Calculated properties

Within r²SCAN+rVV10, Ti(OEt)4 adsorbed on bare C54-TiSi2(001) (molecular adsorption, coverage 0.64 nm⁻²) (remark: the thin slab distorts; the surface is metastable, as it has a lower form) is found to have a minimum Ti-Si distance between adsorbate Ti and surface Si of 2.62 angstrom, a minimum H-Ti distance between adsorbate H and surface Ti of 2.19 angstrom, a minimum O-Ti distance between adsorbate O and surface Ti of 1.94 angstrom, a largest change in titanium-oxygen bond length on adsorption of 0.284 angstrom, a largest change in carbon-oxygen bond length on adsorption of 0.023 angstrom and a largest change in carbon-hydrogen bond length on adsorption of 0.016 angstrom.

TiCl$_{4}$ bound to the Si-terminated (210) face of TiSi (unit cell with b < c < a) was studied in rev-vdW-DF2, where its nearest surface Si distance from adsorbate Ti equals 2.53 angstrom, its shortest adsorbate-surface Ti-Ti bond length equals 3.10 angstrom, its nearest surface Ti distance from adsorbate Cl equals 2.37 angstrom and its longest titanium-chlorine bond length in the adsorbate equals 2.45 angstrom.